Formula & Theory & Theoretical lowest direct band-gap energy E$_{dir}$ [eV] \\
\hline
sulvanite-type NbCu$_{3}$S$_{4}$ & HSEsol & 3.177 \\